First-principles data

At the DFT (r2SCAN) level, Pt2O3 (space group Cmmm) shows a wavelength of the dip in reflectivity of 460 nm and a reflectivity at the dip wavelength of 29 %.

At the DFT (r2SCAN) level, Sr2Au3Sn (space group Pmm2) shows a wavelength of the dip in reflectivity of 520 nm and a reflectivity at the dip wavelength of 42 %.

At the DFT (r2SCAN) level, hexagonal Y2Al (space group P6_3/mmc) shows a wavelength of the dip in reflectivity of 490 nm and a reflectivity at the dip wavelength of 41 %.

According to DFT (r2SCAN), tetragonal Sc2IrAu (space group P4/mmm) has a wavelength of the dip in reflectivity of 440 nm and a reflectivity at the dip wavelength of 32 %.

At the DFT (r2SCAN) level, rhombohedral Ca4Hg3Cd (space group R-3m) shows a wavelength of the dip in reflectivity of 510 nm and a reflectivity at the dip wavelength of 50 %.

At the r2SCAN+rVV10 level, La4PtTe3 (space group Cmmm) shows a wavelength of the dip in reflectivity of 580 nm and a reflectivity at the dip wavelength of 19 %.

According to DFT (r2SCAN), orthorhombic BaCaCuGe3 (space group Fmmm) has a wavelength of the dip in reflectivity of 410 nm and a reflectivity at the dip wavelength of 39 %.

At the DFT (r2SCAN) level, tetragonal Y2Ir3AuGa4 (space group P-4m2) shows a wavelength of the dip in reflectivity of 560 nm and a reflectivity at the dip wavelength of 50 %.

According to DFT (r2SCAN), Zr5Ru6Ga (space group Immm) has a wavelength of the dip in reflectivity of 500 nm and a reflectivity at the dip wavelength of 49 %.

At the DFT (r2SCAN) level, tetragonal MnPdCu2 (space group P4/mmm) shows a wavelength of the dip in reflectivity of 650 nm and a reflectivity at the dip wavelength of 57 %.

According to DFT (r2SCAN), InZrSeS (space group R3m) has a wavelength of the dip in reflectivity of 700 nm and a reflectivity at the dip wavelength of 17 %.

At the r2SCAN+rVV10 level, orthorhombic Ba2PtS3 (space group Immm) shows a wavelength of the dip in reflectivity of 460 nm and a reflectivity at the dip wavelength of 18 %.